Calculated properties

With DD-PBE0 on HSE06 geometries, we obtain for the F$_{\mathrm{N}}$–Mn$_{\mathrm{Ga}}$ center in alpha-gallium(III) nitride (charge -1, spin 5/2, about C1 symmetry, nucleus: Ga with 3 N at 2.00 to 2.06 Å, 3.08 Å from the atom with the most spin) (remark: the isotropic part lacks core polarization) an isotropic ⁶⁹Ga hyperfine coupling a of -7.01 MHz and an axial ⁶⁹Ga hyperfine coupling b (A∥ = a + 2b) of 0.63 MHz.